First-principles data

Crystal & Space group & Method & Remark & Formation energy [eV/atom] \\
\hline
MgNbPt2 & P4/mmm & PET-OMAD-S (machine-learned potential) & - & -0.72 \\
Ge2Si & P3m1, no. 156 & PET-MAD-S 1.6 (machine-learned potential) & - & 0.01 \\
V3Ta4 & P6/mmm, no. 191 & HSE06 & - & -0.08 \\
Ga2Zn2Pt2Al & R-3m, no. 166 & LDA & doubtful: it includes the strain energy of another functional's geometry & -0.42 \\